Within r²SCAN+rVV10, tetragonal calcium gallium aluminum selenide (CaGaAlSe4) (P4/nbm) is found to have a net magnetization of 0.00 μB/atom.